formula	symmetry	theory	remark	result
Tb2LaTl3Te6	C2/m, monoclinic	HSE	4f levels left out	theoretical smallest direct gap 1.81 eV; theoretical band gap with SOC 0.97 eV; theoretical lowest direct energy gap with spin–orbit effects 1.62 eV
AuFr5O2Te	P4/mmm, tetragonal	HSE	-	theoretical smallest direct gap 1.83 eV; theoretical band gap with SOC 1.75 eV; theoretical lowest direct energy gap with spin–orbit effects 1.79 eV
V25O32	P1, triclinic	HSE	-	theoretical smallest direct gap 1.19 eV
NpMnPbO5	P-1, triclinic	r2SCAN+U	-	theoretical smallest direct gap 1.52 eV; theoretical band gap with SOC 1.23 eV
Ba3TeS2	Immm	HSE	-	theoretical smallest direct gap 2.72 eV; theoretical band gap with SOC 2.32 eV; theoretical lowest direct energy gap with spin–orbit effects 2.54 eV
C7H8Cl3N	P2_1/c, monoclinic	HSE	-	theoretical smallest direct gap 3.98 eV; theoretical band gap with SOC 3.90 eV
SnRbSeS2	P-1, triclinic	HSE	-	theoretical smallest direct gap 2.42 eV; theoretical band gap with SOC 2.17 eV; theoretical lowest direct energy gap with spin–orbit effects 2.41 eV
MgY4S7	Cm, monoclinic	r²SCAN	-	theoretical smallest direct gap 1.78 eV